First-principles data

We ran r²SCAN on Al2PtIrNi2Zr2 (P-4m2, #115) and found that its occupation n_5d per Pt atom is 8.9, its centroid of the occupied Pt 5d PDOS (EF = 0) is -4.42 eV, its occupation n_3p per Al atom is 2.5 and its centroid of the occupied Al 3p PDOS (EF = 0) is -3.74 eV. When Ag7S5 (C2/m, #12) is calculated with r²SCAN, the small-sphere absorption in water over the 400–700 nm range is 22 μm²/μm³ and the small-sphere absorption in water over the 700–1350 nm range is 10 μm²/μm³. When SrB4S7 (Pmn21, #31) is calculated with r²SCAN, the mean atoms-in-molecules (AIM) charge on Sr is 1.60 e, the mean atoms-in-molecules (AIM) charge on B is 1.62 e and the mean atoms-in-molecules (AIM) charge on S is -1.16 e. We ran r²SCAN on barium orthotellurate (P21/c, #14) and found that its calculated lowest direct bandgap including spin-orbit interaction is 4.22 eV. When IrNbTaTi (F-43m, #216) is calculated with r²SCAN, the incompressibility is 223 GPa. When C13H13BrF3NO5 (P-1, #2) is calculated with r²SCAN+rVV10, the ΔEf is -0.53 eV atom⁻¹. We ran r²SCAN+U on CoGdSr3O6 (R-3c, #167) and found that its electron DOS effective mass is 17 m₀, its 300 K effective density of conduction-band states NC is 1.8e+21 cm^-3, its gap to the next-higher conduction band in the same spin channel is 0.00 eV, its spin splitting between the conduction band edges is 0.01 eV, its hole eff. mass is 2.6 m₀ and its hole density-of-states effective mass is 1.7 m₀. When RuNb3Zr2 (P63/mmc, #194) is calculated with r²SCAN, the ΔEf is -0.21 eV atom⁻¹. When CuPd2Mg3 (P4/mmm, #123) is calculated with r²SCAN, the CIELAB lightness is 86, the a* (CIELAB colour) is 5, the yellowness (b*) is 6 and the C* (CIELAB color) is 8. When Mg2CuSn (P21/m) is calculated with r²SCAN, the elastic constant C44 is 23.7 GPa, the elastic constant C55 is 16.2 GPa, the elastic constant C66 is 52.4 GPa, the elastic constant C15 is 11.8 GPa, the elastic constant C25 is -5.2 GPa and the elastic constant C35 is 1.1 GPa. We ran r²SCAN on Rh5NiZr2 (Pbam, #55) and found that its ε″ (interband, 0.5 eV) is 39, its ε″ (interband, 0.75 eV) is 44, its ε″ (interband, 1 eV) is 53, its ε″ (interband, 1.25 eV) is 45, its ε″ (interband, 1.5 eV) is 31 and its ε″ (interband, 2 eV) is 16. When PtCuO2 (Pmmm, #47) is calculated with r²SCAN+U, the ε″ (interband, 3 eV) is 2.2 and the ε″ (interband, 5 eV) is 5.1. We ran r²SCAN on Ti3Rh5 (Pbam) and found that its bulk resistivity times mean free path along the axis where the product is largest is 22.7 ×10⁻¹⁶ Ω m². We ran r²SCAN on SnCu3Pt4 (I4/mmm, #139) and found that its elastic constant C11 is 281 GPa, its elastic constant C12 is 160 GPa, its elastic constant C13 is 184 GPa, its elastic constant C33 is 243 GPa, its elastic constant C44 is 83.8 GPa and its elastic constant C66 is 87.0 GPa. When V2Ru5P (Pbam) is calculated with r²SCAN, the G is 144 GPa, the modulus of elasticity in tension is 371 GPa, the Poisson's ratio ν is 0.29, the theoretical density is 10.2 g/cc, the hydrostatic bulk modulus is 291 GPa and the universal anisotropy index A^U is 0.22. When InZr3C2 MAX phase is calculated with r²SCAN, the elastic constant C11 is 317 GPa, the elastic constant C12 is 77.0 GPa, the elastic constant C13 is 69.9 GPa, the elastic constant C33 is 260 GPa and the elastic constant C44 is 90.0 GPa. We ran r²SCAN on La11Cu4Al9 (Cmmm) and found that its N_5d(EF) of La in states/(eV·La atom) is 0.74, its N_4f(EF) of La in states/(eV·La atom) is 0.093, its N_3d(EF) of Cu in states/(eV·Cu atom) is 0.082 and its N_3p(EF) of Al in states/(eV·Al atom) is 0.36. We ran r²SCAN+rVV10 on C22H20F4I2N4O2 (P-1, #2) and found that its elastic constant C24 is -4.8 GPa, its elastic constant C25 is -2.7 GPa, its elastic constant C26 is 7.0 GPa, its elastic constant C34 is 0.9 GPa, its elastic constant C35 is -2.5 GPa and its elastic constant C36 is 0.4 GPa. We ran r²SCAN+rVV10 on CsPbRhCl6 (P312) and found that its VB1–VB2 splitting is 0.35 eV. When CsGeClF2 (P21/m, #11) is calculated with r²SCAN+rVV10, the mean atoms-in-molecules (AIM) charge on Cs is 0.91 e, the mean atoms-in-molecules (AIM) charge on Ge is 1.35 e, the mean atoms-in-molecules (AIM) charge on Cl is -0.70 e and the mean atoms-in-molecules (AIM) charge on F is -0.78 e. We ran r²SCAN+rVV10 on CH4LiO3P (P21/c, #14) and found that its elastic constant C11 is 31.8 GPa, its elastic constant C12 is 12.8 GPa, its elastic constant C13 is 9.0 GPa, its elastic constant C22 is 44.3 GPa, its elastic constant C23 is 18.7 GPa and its elastic constant C33 is 30.9 GPa. We ran r²SCAN on bismuth tungsten oxide (C2/m, #12) and found that its occupation n_2p per O atom is 4.9 and its barycentre of the filled part of the O 2p band referenced to the valence band edge Ev is -2.83 eV. We ran r²SCAN on PbBi2O6 (P42/mnm) and found that its calculated band gap Eg is 0.00 eV. As measured, PbBi2O6 (phase not stated) has an optical gap of 1.92 eV (diffuse reflectance). We ran r²SCAN on Ba2Au2In3 (C2/m) and found that its ε″ (interband, 3 eV) is 9.5 and its ε″ (interband, 5 eV) is 4.3.